the (110) Ga2TaScAs2 surface (F222) (4.4 Å film) was studied in PBE+rVV10L, where its E_vac − E_F equals 4.14 eV. An ultrathin sheet of SnZrSe4 (P2/m) (2 layers) was studied in PBE+D3(BJ), where its E_vac − E_F equals 5.85 eV. Within PBE+D3(BJ), a sheet of HfSTe (P3m1) (2 layers) (remark: doubtful) is found to have an E_vac − E_F of 4.79 eV. Within DFT (PBE), a (010)-oriented surface of rammelsbergite (NiAs2) (Pnnm) (11.5 Å film) is found to have an E_vac − E_F of 4.81 eV. The (100) surface of TaMoC2 (Imm2) (4.4 Å film) was studied in vdW-DF2, where its E_vac − E_F equals 4.01 eV. the (11-20) MoHfN2 surface (P-6m2) (5.9 Å film) was studied in DFT (PBE), where its E_vac − E_F equals 3.94 eV. Within RPBE, a thin film exposing the (001) face of Ag2Pd (about 9 Å thick ({110} on the underlying cubic axes), with Au for the outermost Ag) is found to have an E_vac − E_F of 4.73 eV. The (010) surface of NiAuSn8 (C222) (11.6 Å film) was studied in DFT (LDA), where its E_vac − E_F equals 4.21 eV. A chlorine substitutional on sulfur in a sheet of ordered Ta2Se0.5S0.5 (1 in 4) was studied in DFT (PBE) (remark: doubtful), where its E_vac − E_F equals 3.69 eV. the (11-20) NiAs-type NiTe surface (P6_3/mmc) (6.0 Å film) was studied in DFT (PBEsol), where its E_vac − E_F equals 4.70 eV. In the lab, TaSi2 (P6222) shows a work function of 4.71 eV (298 K). the (0001) C40 TaSi2 surface (4.4 Å film) was studied in r2SCAN+rVV10, where its E_vac − E_F equals 4.40 eV. Within DFT (PBE), the (100) MnMo surface (Cmmm) (10.9 Å film) is found to have an E_vac − E_F of 3.77 eV.